Calculated properties

Tm2OS2 (space group P21/c, No. 14), at a temperature of 300 K by r2SCAN meta-GGA → third-order anharmonic force in classically sampled thermal configurations as a percent of the harmonic force 15, percent of heat-carrying phonon scattering due to four-phonon processes 5, coherence contribution to lattice thermal conductivity in percent 6